LAK on r2SCAN geometries run on amorphous InGaZnO4, O atom (bonded to 2 Ga and 1 Zn; 3.48 Å from the defect) at an O vacancy holding one H (charge -1; as H on metal; the missing O was bonded to 1 Ga and 2 Zn; nearest metals Ga at 1.8 Å, Zn at 2.1 Å, In at 2.5 Å, Zn at 3.0 Å and Zn at 3.4 Å) (remark: such values missed their lab check; a learned potential made the glass; metals trap two of the electrons, and in HSE06 such forms are almost never as stable as charge +1; includes a lasting rearrangement of the glass) finished: ¹⁷O NMR quadrupolar coupling parameter C_Q = 4.71 MHz